{"formula": "As2PSc6Se3", "sg": "C2/m, no. 12", "case": "+2.4% axial strain along [100] at fixed cross-section", "xc": "GGA-PBEsol", "remark": "without LO-TO splitting", "top zone-centre optical mode [cm-1]": 305}
{"formula": "ordered Al0.25In0.75P0.5As0.25Sb0.25", "sg": "P1, no. 1", "xc": "MACE-MPA-0+D3(BJ) (machine-learned potential)", "remark": "without LO-TO splitting", "top zone-centre optical mode [cm-1]": 416}